According to r²SCAN on HSE06 geometries, a P_O center in monoclinic hafnium oxide in P2₁/c, monoclinic (charge +2, spin 1/2, on the O site with 3 Hf at a mean 2.08 Å, about C1 symmetry, nucleus: O with 3 Hf at 2.03 to 2.14 Å, 2.66 Å from the atom with the most spin) (remark: this charge is never the stable one) has an eQV_zz/h at the ¹⁷O nucleus of -0.68 MHz and an atomic spin population (Voronoi partitioning) of 0.040 electrons. At the HSE06 hybrid DFT level, C_O–Cuᵢ in α-quartz silica in P3₂21, trigonal (charge +1, spin 1, about C1 symmetry, nucleus: O with 2 Si at 1.64 to 1.68 Å and 1 Cu at 2.05 Å, 2.6 Å from the atom with the most spin) (remark: the ground state is unsure; the sign means little, as η is near 1) shows an eQV_zz/h at the ¹⁷O nucleus of 4.33 MHz and a nuclear quadrupole coupling asymmetry η of 0.92. According to r²SCAN on HSE06 geometries, a P_Si center in hafnon (hafnium silicate) (charge -2, spin 1/2, about C1 symmetry, nucleus: O with 1 P at 1.80 Å and 2 Hf at 2.03 to 2.08 Å, 1.8 Å from the atom with the most spin) (remark: this charge is never the stable one; the sign means little, as η is near 1) has an eQV_zz/h at the ¹⁷O nucleus of -2.94 MHz. At the DD-PBE0 on HSE06 geometries level, a Ti_Zr center in monoclinic zirconia (charge +2, spin 1, about C1 symmetry, nucleus: O with 3 Zr at 2.06 to 2.14 Å, 4.99 Å from the atom with the most spin) (remark: a lower, rearranged state exists; the sign means little, as η is near 1) shows an eQV_zz/h at the ¹⁷O nucleus of -0.90 MHz. According to PBEsol on HSE06 geometries, V_Ga–V_O in InGaZnO₄ (IGZO) in P2/m, monoclinic (Ga and Zn ordered in rows, charge 0, spin 1/2, on the O site with 2 Ga and 2 Zn at a mean 1.99 Å, about C1 symmetry, nucleus: O with 2 Ga at 1.88 to 2.17 Å and 2 Zn at 1.99 to 2.00 Å, 2.55 Å from the atom with the most spin) (remark: the sign means little, as η is near 1) has an eQV_zz/h at the ¹⁷O nucleus of -2.44 MHz. At the r²SCAN on HSE06 geometries level, a Mn_Zn center in wurtzite zinc oxide in P6₃mc, hexagonal (charge +2, spin 3/2, about Cs symmetry, nucleus: O with 1 Mn at 1.77 Å and 3 Zn at 2.13 to 2.15 Å, 1.77 Å from the atom with the most spin) shows an eQV_zz/h at the ¹⁷O nucleus of -4.31 MHz and an atomic spin population (Voronoi partitioning) of 0.033 electrons. At the r²SCAN on HSE06 geometries level, Mg on Ga's site next to a vacancy of O in beta-Ga2O3 in C2/m (charge 0, spin 1/2, on the O site with 3 Ga at a mean 1.91 Å and the Ga site with 6 O at a mean 2.00 Å, about C1 symmetry, nucleus: O with 3 Ga at 1.85 to 1.91 Å, 3.47 Å from the atom with the most spin) (remark: this charge is never the stable one) shows an eQV_zz/h at the ¹⁷O nucleus of 6.80 MHz and an atomic spin population (Voronoi partitioning) of 0.018 electrons. At the r²SCAN on HSE06 geometries level, Cl_O–Hᵢ in sapphire (alumina) (charge +1, spin 1/2, about C1 symmetry, nucleus: O with 4 Al at 1.86 to 2.00 Å and 1 H at 2.04 Å, 2.04 Å from the atom with the most spin, mean of 2 alike) (remark: this charge is never the stable one) shows an eQV_zz/h at the ¹⁷O nucleus of 2.10 MHz and an atomic spin population (Voronoi partitioning) of 0.057 electrons. According to r²SCAN on HSE06 geometries, Cu on Ti's site in rutile TiO2 in P42/mnm (charge -2, spin 1/2, about C2h symmetry, nucleus: O with 2 Ti at 1.85 Å and 1 Cu at 2.09 Å, 2.09 Å from the atom with the most spin, mean of 2 alike) has an eQV_zz/h at the ¹⁷O nucleus of -1.86 MHz and an atomic spin population (Voronoi partitioning) of 0.011 electrons.